DFT results

SevenNet-l3i5+D3(BJ) (machine-learned potential) predicts that the neutral Se_S defect in a sheet of In3GaSe3S (32-atom host supercell, chemical potentials taken from the elemental phases) has a defect formation enthalpy ΔHf of 0.25 eV.
PET-MAD-S 1.6 (machine-learned potential) predicts that a neutral C interstitial in Zr2N [P-3m1] (27-atom cell, N-rich) has a defect formation enthalpy ΔHf of -2.39 eV.
PBEsol predicts that the neutral V_Zn defect (site 2 of 6) in Zn6S5Se [Pm, monoclinic] (24-atom host supercell, chemical potentials taken from the elemental phases) has a defect formation enthalpy ΔHf of 3.70 eV.
r2SCAN predicts that the neutral V_Cl defect in Fr2HCl [R-3m, rhombohedral] (28-atom host supercell, chemical potentials taken from the elemental phases) has a defect formation enthalpy ΔHf of 4.58 eV.
r2SCAN+D3(BJ) gives the neutral Cu_Rh defect in Mg-Rh-Cu compound MgRhCu2 [P4/mmm, tetragonal] (32-atom host supercell, chemical potentials taken from the elemental phases) a defect formation enthalpy ΔHf of 0.32 eV.
PBEsol predicts that a neutral F interstitial in Sn4GeSi3 [Amm2] (32-atom cell, from the pure elements) has a defect formation enthalpy ΔHf of -2.36 eV.
SOGGA11 gives the neutral Ni_Cr defect in Cr-Ir-Ni compound Cr2Ir9Ni [P4/mmm, tetragonal] (48-atom host supercell, chemical potentials taken from the elemental phases) (remark: doubtful: it includes the strain energy of another functional's geometry) a defect formation enthalpy ΔHf of 1.23 eV.
vdW-DF3-opt1 predicts that the neutral Zr_Hf defect in Hf3Zr3IrSb2 (hafnium zirconium iridium antimonide) [P31m, trigonal] (27-atom host supercell, chemical potentials taken from the elemental phases) (remark: doubtful: it includes the strain energy of another functional's geometry) has a defect formation enthalpy ΔHf of -0.06 eV.
r2SCAN gives the neutral V_Ge defect (site 2 of 3) in SnGeTe2 [C2, monoclinic] (36-atom host supercell, chemical potentials taken from the elemental phases) (remark: doubtful) a defect formation enthalpy ΔHf of 0.04 eV.
r2SCAN predicts that a neutral H interstitial in YSc2S3 [P-3m1] (24-atom cell, from the pure elements) has a defect formation enthalpy ΔHf of 0.31 eV.
SCAN+rVV10 gives the neutral V_Ce defect in CePd2Ge2 (cerium palladium germanide) [I4/mmm, tetragonal] (25-atom host supercell, chemical potentials taken from the elemental phases) (remark: doubtful: it includes the strain energy of another functional's geometry) a defect formation enthalpy ΔHf of 4.55 eV.
rVV10 gives the neutral Mo_Nb defect (site 1 of 2) in Nb2MoVS8 (niobium molybdenum vanadium sulfide) [Pmm2, orthorhombic] (24-atom host supercell, chemical potentials taken from the elemental phases) a defect formation enthalpy ΔHf of 0.57 eV.
optPBE-vdW gives the neutral V_Ca defect in CaPb2Te3 (calcium lead telluride) [P-3m1, trigonal] (24-atom host supercell, chemical potentials taken from the elemental phases) a defect formation enthalpy ΔHf of 4.72 eV.
TPSS predicts that the neutral V_Ru defect in Ru2IrSi3 (ruthenium iridium silicide) [P4/mmm, tetragonal] (24-atom host supercell, chemical potentials taken from the elemental phases) (remark: doubtful: it includes the strain energy of another functional's geometry) has a defect formation enthalpy ΔHf of 1.85 eV.
OFR2 predicts that a neutral In interstitial in Au12In3Bi [Amm2] (32-atom cell, from the pure elements) (remark: doubtful: it includes the strain energy of another functional's geometry) has a defect formation enthalpy ΔHf of 0.78 eV.
PET-OMat-S (machine-learned potential) gives the neutral Cd_i defect in Pb4CdSTe4 [P-1, triclinic] (30-atom host supercell, chemical potentials taken from the elemental phases) a defect formation enthalpy ΔHf of 0.96 eV.
r2SCAN+rVV10 gives a neutral Zn vacancy (site 1 of 3) in Pd4AuZn5 [P4/mmm] (40-atom cell, from the pure elements) (remark: doubtful: it includes the strain energy of another functional's geometry) a defect formation enthalpy ΔHf of 1.73 eV.
r2SCAN predicts that a neutral Mg vacancy in Ba3Mg2In7 [C2/m] (36-atom cell, from the pure elements) has a defect formation enthalpy ΔHf of 0.58 eV.
BEEF-vdW gives a neutral Al vacancy (site 1 of 3) in CoPtNi3Al3 [P4mm] (32-atom cell, from the pure elements) (remark: doubtful: it includes the strain energy of another functional's geometry) a defect formation enthalpy ΔHf of 2.01 eV.
WC predicts that a neutral Ga-on-Li antisite (site 1 of 2) in Li2InGaSe4 [I-4] (40-atom cell, from the pure elements) (remark: doubtful: it includes the strain energy of another functional's geometry) has a defect formation enthalpy ΔHf of 2.85 eV.
PBEsol gives the neutral Li_i defect in pyrite-type PdN2 [Pa-3, cubic] (supercell size: 48 atoms, chemical potential limit: Pd-rich) a defect formation enthalpy ΔHf of 0.86 eV.
HSE06 predicts that the neutral V_Br defect (site 1 of 2) in WTlOBr4 [C2/m, monoclinic] (28-atom host supercell, chemical potentials taken from the elemental phases) (remark: doubtful: it includes the strain energy of another functional's geometry) has a defect formation enthalpy ΔHf of 1.95 eV.
r2SCAN gives the neutral H_i defect in ZrTiTa2Si8 (zirconium titanium tantalum silicide) [Amm2, orthorhombic] (36-atom host supercell, chemical potentials taken from the elemental phases) a defect formation enthalpy ΔHf of 1.25 eV.
LDA gives the neutral Ni_i defect in Sc-Rh-Ni compound Sc4RhNi2 [R-3m, rhombohedral] (28-atom host supercell, chemical potentials taken from the elemental phases) (remark: doubtful: it includes the strain energy of another functional's geometry) a defect formation enthalpy ΔHf of -1.31 eV.